DFT results

| Formula | Space group | System | Functional | Formation energy [eV/atom] |
|---|---|---|---|---|
| Sc$_2$TeSe | R3m | ordered, space group R3m, 55% unlike pairs | PBEsol | -1.43 |